Calculated properties

[r²SCAN] tetragonal Fe2B(101) slab: surface energy per unit area = 2.63 J m⁻²
[r²SCAN] RbMoSbO6 in Ima2: a-axis lattice thermal conductivity at 300 K (r2SCAN, phonon BTE) = 2.43 W/(m K), r2SCAN lattice thermal conductivity κL in the b direction at 300 K from the phonon Boltzmann equation = 1.96 W/(m K), κL,c(300 K) from DFT (r2SCAN) + phonon BTE = 1.71 W/(m K), κ-weighted median phonon MFP (r2SCAN, BTE, 300 K) = 3.7 nm, direction-averaged phonon thermal conductivity of the isotopically pure crystal at 300 K from the Boltzmann transport equation with r2SCAN = 2.04 W/(m K), 4ph scattering rate Γ_4ph normalised by the total rate for heat-carrying modes at 300 K (BTE with r2SCAN force constants) = 11.8 %
[r²SCAN+rVV10] CePtZn in Pnma, orthorhombic: theoretical band-gap energy = 0.00 eV
[r²SCAN] K2NaTiOF5 in I4, tetragonal: density ρ = 3.02 g cm⁻³, energy above the convex hull of competing phases = -5 meV atom⁻¹, E_coh = 4.78 eV atom⁻¹